DFT results

single Ru atom adsorbed on W(110) at a biaxial strain of −3% by PBEsol (remark: the same calculation in r2SCAN+rVV10 missed its lab check on metal adatoms) -> energy of adsorption from the free atom (negative for stable adsorption) -7.507 eV
Pt_1 on clean GaN(10-10) by HSE06+D3(BJ)//r2SCAN+rVV10 (remark: the same calculation in r2SCAN+rVV10 missed its lab check on metal adatoms) -> energy of adsorption from the free atom (negative for stable adsorption) -3.810 eV
a single Cu adatom on Ru(0001) with Pb in a quarter of its top layer by r2SCAN+rVV10 (remark: this method missed its lab check on metal adatoms; the slab's magnetism may be an artefact; the added element's arrangement is assumed) -> energy of adsorption from the free atom (negative for stable adsorption) -3.301 eV
single Mo adatom on Mo(110) with 25% of the surface-layer atoms replaced by In by RPBE (remark: the same calculation in r2SCAN+rVV10 missed its lab check on metal adatoms; the added element's arrangement is assumed) -> energy of adsorption from the free atom (negative for stable adsorption) -4.427 eV
individual Ir adatom on Cu(111) at +1.5% (tensile) in-plane biaxial strain by RPBE (remark: the same calculation in r2SCAN+rVV10 missed its lab check on metal adatoms; functionals disagree on its spin) -> energy of adsorption from the free atom (negative for stable adsorption) -3.595 eV
single W atom adsorbed on Ta(110) at a biaxial strain of −1.5% by r2SCAN+rVV10 (remark: this method missed its lab check on metal adatoms) -> energy of adsorption from the free atom (negative for stable adsorption) -6.524 eV
single Ir adatom on Ir(111) with 25% of the surface-layer atoms replaced by Ge by RPBE (remark: the same calculation in r2SCAN+rVV10 missed its lab check on metal adatoms; the adatom is metastable, as it's lower once it enters or rearranges the surface; the adatom is partly embedded, or the surface buckles under it; the added element's arrangement is assumed) -> energy of adsorption from the free atom (negative for stable adsorption) -4.840 eV
single Ni adatom on the Al(111) surface by PBEsol (remark: the same calculation in r2SCAN+rVV10 missed its lab check on metal adatoms) -> energy of adsorption from the free atom (negative for stable adsorption) -4.683 eV
single Ru adatom on a single pseudomorphic layer of Cu on Rh(111) by PBEsol (remark: the same calculation in r2SCAN+rVV10 missed its lab check on metal adatoms; the adatom is metastable, as it's lower once it enters or rearranges the surface; it's partly embedded in the top layer; functionals disagree on its spin; the added element's arrangement is assumed) -> energy of adsorption from the free atom (negative for stable adsorption) -4.855 eV
Mn_1 on clean TiN(100) by RPBE (remark: the same calculation in r2SCAN+rVV10 missed its lab check on metal adatoms; the program warned about an electronic state) -> energy of adsorption from the free atom (negative for stable adsorption) -1.018 eV
single Nb adatom on the Co(0001) surface by r2SCAN+rVV10 (remark: this method missed its lab check on metal adatoms) -> energy of adsorption from the free atom (negative for stable adsorption) -5.508 eV
isolated Cu adatom on Cl-passivated Si(111) with one Cl per top-layer Si atom by HSE06+D3(BJ)//r2SCAN+rVV10 (remark: the same calculation in r2SCAN+rVV10 missed its lab check on metal adatoms; the program warned about an electronic state) -> energy of adsorption from the free atom (negative for stable adsorption) -1.760 eV
single adatom of N on a one-layer-thick MoS2 sheet by HSE06+D3(BJ)//r2SCAN+rVV10 (remark: not checked against measurements; the adatom is metastable, as it's lower once it enters or rearranges the surface) -> energy of adsorption from the free atom (negative for stable adsorption) -1.051 eV